We ran r²SCAN on RhPdPt2 in P4/mmm and found that its magnetisation is 0.42 T and its spin polarisation at Fermi level is 11 %.